| compound | space group | theory | result |
|---|---|---|---|
| LiI$_2$ | Cm, no. 8 | r²SCAN+D4 | density ρ 4.37 g/cm^3 |
| CuNiDySi$_2$ | P4/nmm, no. 129 | r2SCAN | density ρ 7.52 g/cm^3; D(E$_F$) 0.396 per eV per atom |
| Bi4Fe3CrO12 | P1 | r2SCAN | density ρ 8.44 g/cm^3; E$_{compound}$ − E$_{competing}$ phases 25 meV per atom; cohesive energy E$_c$ 4.59 eV/atom |
| Cd$_2$TeSe | I-42d, no. 122 | r²SCAN+rVV10 | density ρ 5.71 g/cm^3; E$_{compound}$ − E$_{competing}$ phases 7 meV per atom; cohesive energy E$_c$ 2.57 eV/atom |